According to r2SCAN+rVV10, F$_2$RuS [P2$_1$/c] has a mean atomic volume of 13.7 Å3/atom. According to r2SCAN+rVV10, an AgPSe(011) slab [Pnma] has a surface energy σ of 0.40 J/m2. According to AFQMC on cohesion (with the RPA's size correction), 2H-WS2 [P63/mmc] has an atomisation energy per atom calculated with AFQMC of 5.90 eV atom⁻¹ and a relative correlation contribution to the cohesive energy of 62 %. In experiments on WS2 (P63/mmc), the cohesive energy is 5.71 eV per atom (heats of formation). At the DFT (r2SCAN) level, Fe$_2$GaSm$_5$ [I4/mcm] shows a G of 17 GPa and an E-modulus of 47 GPa. At the DFT (r2SCAN) level, Th2TcCo3 [C2/m] shows a maximum on-site magnetic moment of 1.59 μB, a saturation magnetization of 0.18 T, a magnitude of the spin polarization at the Fermi level of 17 % and an energy of the lowest non-ferromagnetic order relative to the ferromagnetic state of -27 meV per magnetic atom. According to DFT (r2SCAN), YAg2ScO4 [Pbcn] has a magnetization M of 0.00 μB/atom. According to DFT (r2SCAN), Ba$_3$Bi$_4$Sn$_3$ [P2$_1$/m] has a mean atomic volume of 36.5 Å3/atom. According to DFT (PBEsol), Al$_8$Ga$_6$IrSc$_{16}$Zn [Fm$\bar{3}$m] has a G of 40 GPa and an E-modulus of 103 GPa. According to DFT (r2SCAN), the (10-10) surface of Be19SiO2N10 [P63/mmc] has a surface energy σ of 1.07 J/m2. At the DFT (r2SCAN) level, an In$_2$NbV$_5$(112) slab [P$\bar{4}$m2] shows a surface energy σ of 1.92 J/m2. At the r2SCAN+U level, Cu$_3$HgMnO$_6$Sb [P1] shows a magnetization M of 0.00 μB/atom. At the DFT (r2SCAN) level, Be$_4$LiN$_3$ [P2$_1$] shows a magnetization M of 0.00 μB/atom.